crystal, space group, case, theory, remark, energy of substitution [eV]
TiSn₃S₂Se₆, No. 156, "substitutional Sc on the Ti site (Sc_Ti), 1 in 4", DFT (LDA), doubtful: it includes the strain energy of another functional's geometry, -1.08
CaF2-type platinum dialuminide, -, "substitutional Cr on the Al site (Cr_Al), 1 in 16", DFT (r2SCAN), -, 1.48
VPtAl2, P4/mmm, "Au substituting for Pt, 1 in 8", DFT-PBEsol, -, 1.08
LaRhPdGa₂, No. 119, "substitutional Ag on the Pd site (Ag_Pd), 1 in 5", DFT (r2SCAN), -, 1.48
kesterite CZGS, -, "substitutional Sn on the Zn site (Sn_Zn), 1 in 5", DFT (LDA), doubtful: it includes the strain energy of another functional's geometry, 2.21
Ba₂TiFeO₆, No. 225, "substitutional Mo on the Ti site (Mo_Ti), 1 in 4", GAM, doubtful: it includes the strain energy of another functional's geometry, 0.06
Yb₃Si₅, No. 157, "substitutional In on the Si site (In_Si) (3-fold site), 1 in 15", DFT (r2SCAN), doubtful, 1.18
alpha-PbO2-type stannic oxide, -, "substitutional B on the Sn site (B_Sn), 1 in 8", DFT-PBEsol, -, 2.53
Ni₂AuIn₂, No. 127, "substitutional Zn on the In site (Zn_In), 1 in 12", PET-MAD-S 1.6 (machine-learned potential), -, 0.30
TiTa₂NbCo₈, No. 8, "substitutional Zr on the Ta site (Zr_Ta) (next to 12 Co, 3 Ta and 1 Ti), 1 in 6", DFT-PBEsol, doubtful: it relaxed to a cell whose proportions differ from the given one's by over 8%, -0.22
IrPTe, No. 29, "substitutional S on the P site (S_P), 1 in 8", DFT (r2SCAN), -, 1.11
Y₄BiAs₂Se, No. 10, "substitutional Ta on the Y site (Ta_Y) (next to 3 As, 2 Bi and 1 Se), 1 in 16", rev-vdW-DF2, doubtful: it includes the strain energy of another functional's geometry, 3.68